DFT results

[MACE-MPA-0 (machine-learned potential)] LiCuInGaO₄ [P3m1] (remark: doubtful: the cell and its end members may not have kept one structure): ΔE_mix vs. P3̄m1 Cu₂InGaO₄ and P3̄m1 Li₂InGaO₄ = -5.988 meV/atom